crystal	space group	case	functional	result
Ti3Cu2Ga	P4/mmm	(110) surface, 3.9 Å film	DFT-r2SCAN	⟨d_NN⟩ 2.521 Å; extent of the slab's atomic coordinates along the surface normal 2.155 Å; minimum interatomic distance 2.445 Å
AgAlO2	-	slab model of the (100) surface, approx. thickness 11 Å, Na instead of the outermost Ag	DFT-PBEsol	⟨d_NN⟩ 1.859 Å; vertical distance between the top and bottom atoms 9.283 Å; distance from a substituted site to the nearest host atom in the film 2.147 Å
LaCoC	P21/c	(010) surface plane, 9.3 Å thin film	DFT-r2SCAN	⟨d_NN⟩ 2.066 Å; extent of the slab's atomic coordinates along the surface normal 8.325 Å; minimum interatomic distance 1.789 Å
GaAl3BAs5	Imm2	(100) surface plane, 5.8 Å thin film	DFT-PBEsol	⟨d_NN⟩ 2.343 Å; extent of the slab's atomic coordinates along the surface normal 4.506 Å; minimum interatomic distance 2.046 Å